- Mo cluster with 5 atoms on θ-TaN(0001), the next N sites being fully occupied by NH, lowest form found, unreacted with the surface: r²SCAN+rVV10 (remark: this method missed its lab check; a much lower form may have been missed; rests on an intact structure that is metastable against reacting with the surface; the program warned about an electronic state; the slab's magnetism may be an artefact; an idealized termination) binding energy per atom relative to isolated adatoms (positive = bound) 0.62 eV, reaction energy for cluster(N) → cluster(N−1) + isolated adatom, all adsorbed 0.47 eV, energy per atom relative to the bulk metal 2.61 eV, E_b = (E_slab + n E_atom − E_cluster/slab)/n 3.38 eV, energy required to break up into separate 3- and 2-atom clusters on the surface 1.32 eV
- alpha-quartz SiO2 (P3221), Au on Si's site, net spin 1 μB at charge -2 and 0 μB at charge -3, in a metastable form at charge -2: r²SCAN (remark: an unsure charge correction; this method missed its lab check) transition level ε(2−/3−) measured from the VBM 5.67 eV, transition level ε(2−/3−) measured down from the CBM 0.94 eV
- atomic Cl adsorbed on bare monoclinic ZrO2(001), coverage 0.93 per nm²: HSE06-D3//r²SCAN+rVV10 (remark: not checked against measurements; the surface is metastable, as it has a lower form; a bond of the surface opens) adsorption energy, negative when adsorption is favourable -2.27 eV, E_ads (vs. ½ Cl2) -0.96 eV
- CoCl2 (10-14), reaction Co(en)* + 2 Cl* → Co vacancy + CoCl2(en)(g) (en = ethylenediamine) at a top Co atom (originally bonded to 5 Cl), 1.49 nm² cell: ωB97M-V//r²SCAN+rVV10 (remark: not checked against measurements) ΔE_des of the etch product 2.96 eV
- InGaZnO4 (P2/m), W on In's site next to a vacancy of In, Ga and Zn ordered in rows, charge +2, spin 1, on the In site with 6 O at a mean 2.19 Å and the In site with 6 O at a mean 2.19 Å, about C2 symmetry, nucleus: In with 6 O at 2.13 to 2.21 Å, 2.19 Å from the atom with the most spin: DD-PBE0 on HSE06 geometries quadrupolar coupling constant C_Q of ¹¹⁵In 152 MHz, N↑ − N↓ in the atom's Voronoi cell -0.009 electrons
- gaseous Mo(NtBu)(NMe2)2⁻, doublet, anion of: (tert-butylimido)bis(dimethylamido)molybdenum: ωB97X-D3(BJ) Hirshfeld charge of the molybdenum atom 0.33 e, Hirshfeld charge of the tert-butylimido group -0.52 e, Hirshfeld partial charge on each N(CH3)2 ligand -0.40 e, Hirshfeld spin density on Mo 0.93, Hirshfeld fragment spin of the tert-butylimide ligand -0.03, ρ_spin(Hirshfeld) per NMe₂ ligand 0.05
- HfSiO4 (I41/amd), interstitial H, charge +1: r²SCAN (remark: such values missed their lab check, which had only other elements; the frozen core may make Hf's shifts 10 to 20% too large) Hf 4f XPS binding energy shift from the pristine host (initial-state approximation, one atom 2.5 Å away from the defect center) 0.48 eV, initial-state Hf 4f core-level binding-energy shift relative to the perfect crystal (single atom 2.9 Å from the defect center, lower value of the 2 inequivalent sites at that distance) 0.30 eV, initial-state ΔE_B(Hf 4f) w.r.t. perfect crystal (one atom at r = 2.9 Å from defect center, higher-valued of 2 site types at this r) 0.47 eV
- the gas-phase dissociative ionization e⁻ + Ge(SH)3 → Ge(SH)2⁺ + SH + 2 e⁻: B2GP-PLYP-D3(BJ)//ωB97X-D3(BJ) (remark: not checked against measurements) thermochemical onset at 0 K 10.24 eV
- aqueous conversion of [Ni(C2H8N2)(OH)(H2O)3]⁺ (octahedral, triplet, ligand bound by 2 amine N) to [Ni(C2H8N2)(OH)(H2O)2]⁺ (square pyramidal, triplet, ligand bound by 2 amine N), balanced by liquid water; ligand, in any protonation state: ethylenediamine: r²SCAN-D4/SMD//B3LYP-D4 with no outer waters (remark: not checked against measurements) ΔG⦵ at 25 °C 9.4 kJ/mol
- the aqueous cleavage of the Ge-O bond of Ge(OH)3-OGe(OH)3 (a cluster model of GeO2) by HF2⁻, 3 further explicit waters, etchant at 1 mol/L, associative path: ωB97M-V/C-PCM//B3LYP-D4 (remark: this method missed its lab check) Gibbs energy of activation at 25 °C taken as the largest increase from the reactants or any preceding minimum 17.0 kJ/mol, log₁₀(k_TST/s⁻¹) per bond (25 °C, [etchant] = 1 M) 9.8
- ZnEt2 adsorbed on fluorinated α-Al2O3(0001), with 15.3 bridging F per nm², coverage 0.73 per nm², intact: r²SCAN+rVV10 min. nonbonded d(Zn···F), Zn in adsorbate, F in surface 3.34 Å
- vapor-phase exchange reaction of WF6 with SiH3N(CH3)2 yielding W(N(CH3)2)F5 and SiH3F: PBE0-D3(BJ) on a saddle from the learned potential OrbMol-v2 (remark: not checked against measurements; DFT didn't confirm this saddle) electronic energy of the singlet transition state relative to the separated reactants 24.7 kJ/mol
- sinoite (N2OSi2), nitrogen on the oxygen site, in its lowest form at each charge: HSE06 (remark: not checked against measurements) relaxation volume in charge state +1 with the Fermi level at the valence band maximum 2.3 Å3, charge-state +1 relaxation volume, Fermi level pinned to the conduction band edge 11.5 Å3
- clean RuAl(110), C atom (in C4H11NSi; bonded to 3 H and C; C-C 1.52 Å) of reacted SiH3(NEt2) (split into C4H11NSi (on Al and Ru) and 2 × H (on Ru)), coverage 1.00 per nm²: r²SCAN+rVV10 (remark: other products may be lower) C-H bond distance 1.09 Å, height z (z = 0 at the top heavy atom of the adsorbate-free surface) 4.5 Å
- adsorbate-free Mo (110) facet, surface Mo atom (bonded to 10 Mo, and to Cl of the adsorbate; level with the adsorbate-free surface's top heavy atom; one of 8 alike) beside reacted MoOCl4 (split into ClMoO (on Mo) and 3 × Cl (on Mo)), coverage 0.89 per nm²: r²SCAN on r²SCAN+rVV10 geometries (remark: other products may be lower) initial-state Bader charge of Mo (no core hole) 0.16 e, Bader charge of Mo with the core hole (hole charge included) -0.27 e, CLS_max − CLS_min for Mo 3d5/2 over like atoms (initial state) 0.14 eV
- surface-bound SiH2SiH2 on IrSi (011) in the b < a < c axis setting, Si-terminated: optB88-vdW//rev-vdW-DF2 (remark: the same calculation in rev-vdW-DF2 missed its lab check; an adsorbate has partly split; a pose with a barely broken bond is lower; some starts fell apart, so it may be short-lived) formation energy ΔE_f with respect to gaseous SiH4 and H2 -1.63 eV
- amorphous 3:1:2 indium-gallium-zinc oxide, O atom (bonded to 2 In and 1 Ga; 3.25 Å from the defect) at interstitial H (charge +1; as a hydroxyl; nearest metals Zn at 2.4 Å, In at 2.5 Å, Ga at 2.6 Å, Ga at 2.9 Å and In at 2.9 Å): LAK on r²SCAN geometries (remark: such values missed their lab check; a learned potential made the glass; includes a lasting rearrangement of the glass) nuclear quadrupole coupling constant C_Q of ¹⁷O 4.53 MHz
- ZB AsGa, silicon at the gallium position, in its lowest form at each charge: DD-r²SCAN relaxation volume in charge state +1 with the Fermi level at the valence band maximum -2.0 Å3, charge-state +1 relaxation volume, Fermi level pinned to the conduction band edge 16.2 Å3, strain derivative of the defect formation energy, dE_f/dε, for biaxial tension in the (001) plane, q = +1, E_F at the VBM 11 meV/%, strain coefficient of the formation energy for uniaxial stress along [110], tension positive, charge state q = +1, E_F = VBM 5 meV/%
- monoclinic HfO2, complex of aluminum at the hafnium position and interstitial fluorine, charge -2, on the O site with 3 Hf at 2.04 to 2.14 Å, atom: O with 1 Al at 1.83 Å, 2 Hf at 2.06 to 2.07 Å and 1 F at 2.37 Å, 1.8 Å from the defect: PBEsol ΔSCF on r²SCAN geometries (remark: such values missed their lab check) O 1s core-level shift relative to the same site in the perfect crystal -0.41 eV, O 1s XPS chemical shift vs. the mean of all oxygen sites in the defect-free crystal -0.65 eV
- substrate-free Hf0.5Zr0.5O2 film with a thickness of 8 cation layers, cut parallel to the (011) plane of the polar Pca21 crystal, polar axis c, Hf and Zr in alternate planes, with 1 × (3 O replaced by 2 N) on each face per 37 Å² cell: r²SCAN+rVV10 (remark: not checked against measurements; the k-mesh can miss a band edge) ionization potential of the positively poled surface 4.96 eV, ionization potential (IP) of the negative polar face 5.54 eV, χ (P⁺ surface) 2.36 eV, electron affinity of the negative polar surface 2.94 eV, calculated energy band gap (counting any surface states) 2.60 eV
- TiI4 adsorbed on N/Ti-terminated TiN(100): r²SCAN+rVV10//rev-vdW-DF2 (remark: the same calculation in rev-vdW-DF2 missed its lab check; an adsorbed state has a lower form, perhaps behind a barrier) surface binding energy of the adsorbate, E_b (negative if bound) -2.62 eV, formation energy relative to Ti(s), HI(g) and H2(g) -7.39 eV
- gaseous CHF2I, name: difluoroiodomethane: ωB97X-D3(BJ) r(C-H) 1.090 Å, central atom–ligand distance d(C–F) 1.345 Å, r(C-I) 2.134 Å, F–C–F interatomic angle 108 degrees, angle subtended at C by F and H 110 degrees, angle subtended at C by F and I 110 degrees
- single Cu adatom on Ta(110) with Au in a quarter of its top layer: PBEsol (remark: not checked against measurements; the added element's arrangement is assumed) lowest-barrier direction's hop activation energy 0.511 eV, exchange diffusion barrier with a surface atom 1.015 eV
- tetragonal (P42/nmc) Hf0.5Zr0.5O2, clamped to the polar phase's (001) plane at +1% biaxial strain, in its own lowest orientation, one quasi-random Hf16Zr16O64 cell: r²SCAN (remark: not checked against measurements) ⟨ε_∞⟩ 4.87
- reaction Ni(Me-amd)* → Ni(CH3NC(CH3)NCH2)* + H* on Ni(111), Me-amd: N,N'-dimethylacetamidinate: harmonic transition-state theory on optB88-vdW//rev-vdW-DF2 (remark: the same calculation in rev-vdW-DF2 missed its lab check on barriers) log10 of the rate constant of the forward reaction in s⁻¹ at 200 °C 6.6, log10 of the rate constant of the forward reaction in s⁻¹ at 300 °C 7.7, log10 of the rate constant of the forward reaction in s⁻¹ at 400 °C 8.6, log10 of the reverse reaction rate per site in s⁻¹ at unit coverages and 300 °C 5.7
- the reaction NH2* → NH* + H* on Ni/Si-terminated NiSi(010) (axes b < a < c): harmonic transition-state theory on RPBE//rev-vdW-DF2 log10 of the rate constant of the forward reaction in s⁻¹ at 200 °C 3.1, log10 of the rate constant of the forward reaction in s⁻¹ at 300 °C 4.9, log10 of the rate constant of the forward reaction in s⁻¹ at 400 °C 6.1, log10 of the reverse reaction rate per site in s⁻¹ at unit coverages and 300 °C 2.0
- N vacancy with added O near the interface of pseudomorphic Al0.25Ga0.75N on GaN(0001), 1.6 Å into the GaN from interface 1, the Ga face, (0001), of GaN against Al0.25Ga0.75N: HISS (remark: one site in one model; not checked against measurements) energy released on binding a free O atom, with the defect in charge state +1 both before and after 8.15 eV, binding energy relative to an isolated O atom (positive if bound) with the Fermi level at the valence band maximum of GaN 6.38 eV, energy gain on capture of a neutral O atom from vacuum (Fermi level at the centre of the GaN gap, positive if exothermic) 8.15 eV, O binding energy E_b (free-atom reference, positive if bound, E_F at the GaN CBM) 7.29 eV
- Al(N(CH3)2)2(dmap) adsorbed on Al/Ni-terminated NiAl(110), dmap: 1-dimethylamino-2-propoxide: r²SCAN+rVV10//rev-vdW-DF2 (remark: the same calculation in rev-vdW-DF2 missed its lab check) surface binding energy of the adsorbate, E_b (negative if bound) -2.67 eV, formation energy referenced to solid Al and gas-phase CH4, H2O, NH3 and H2 4.61 eV
- amorphous 1:1:4 indium-gallium-zinc oxide, O atom (neighbours Ga at 1.87 Å (which has 3 O), Zn at 1.98 Å (4 O), In at 2.28 Å (5 O), In at 2.57 Å (6 O); 2.77 Å from the defect) at an O vacancy holding two H (charge 0; as two H on metals; the missing O was bonded to 2 Ga and 1 Zn; nearest metals Zn at 1.9 Å, Ga at 1.9 Å, Ga at 2.1 Å, Ga at 3.0 Å and Ga at 3.1 Å): LAK ΔSCF on r²SCAN geometries (remark: not checked against measurements; a learned potential made the glass; includes a lasting rearrangement of the glass) oxygen 1s core-level binding energy minus its mean value in the film without defects -0.12 eV
- *SiHF → *SiF + *H on Mo3Si(110) (Si-terminated): rev-vdW-DF2 (remark: this method missed its lab check; the top lies below the separated reactants or products) activation energy from the adsorbed reactant 0.19 eV
- P21/c HfO2 with 3.12% of the cations replaced by Sr, charge-balanced by O vacancies at 1.56% site concentration, clamped to the polar phase's (001) plane at -1% biaxial strain, in its own lowest orientation, one quasi-random Hf31SrO63 cell: LDA (remark: not checked against measurements) pseudocubic short-axis length 4.932 Å, intermediate pseudo-cubic cell parameter 5.141 Å, pseudocubic long-axis length 5.260 Å
- amorphous BN with sp² bonding, one NH3 molecule, at one cell's lowest site, centred 2.02 Å from the nearest atom of the undisturbed glass, closest contact N to B 1.62 Å: r²SCAN+rVV10 (remark: not checked against measurements; the glass is a bond-switching model; for the intact gas, which may also react with the glass) gas insertion energy E_ins (w.r.t. the free gas, negative for binding) -1.56 eV, change in zero-point energy on dissolution 0.18 eV